crystal & symmetry & method & elastic constant C33 [GPa] & elastic constant C44 [GPa] & Poisson's ratio (Hill average) & longitudinal speed of sound in a polycrystal [km/s] & transverse speed of sound in a polycrystal [km/s] & elastic Debye temperature [K] \\
\hline
yttrium titanium tantalum oxide (YTiTaO$_{6}$) & #163 & r2SCAN & 192.5 & 82.04 & 0.297 & 6.692 & 3.596 & 515.6 \\